Simulation summary

orthorhombic strontium pyrotantalate in #63 by DFT-r2SCAN (remark: without LO-TO splitting) → highest optical phonon frequency at Γ 878 cm⁻¹
rhombohedral fluorine in #166, external pressure of 1.5 GPa by r²SCAN+D3(BJ) → lowest zone-center optical phonon frequency (negative if imaginary) -29.19 cm⁻¹
wurtzite CdS in P63mc, +2.25% shear strain between [0001] and [1-100] by DFT-r2SCAN → lowest zone-center optical phonon frequency (negative if imaginary) 41.96 cm⁻¹, lattice thermal conductivity at 300 K, averaged over x, y and z 13.39 W/(m K), lattice thermal conductivity perpendicular to the c axis at 300 K 13.23 W/(m K), lattice thermal conductivity in the c direction at 300 K 13.72 W/(m K), average κL at 300 K (isotopically pure) 14.05 W/(m K) [measured: unstrained CdS (P63mc): thermal conductivity = 15.91 W/(m K) (298 K); unstrained CdS (greenockite, P63mc): thermal conductivity = 14 W/(m K) (in the basal plane), thermal conductivity = 16 W/(m K) (along c)]
tetragonal HfCo₃Zn₂ in #123, at the lattice parameters of VCo₃Zn₂ by PET-OMat-S (machine-learned potential) → lowest zone-center optical phonon frequency (negative if imaginary) 111.2 cm⁻¹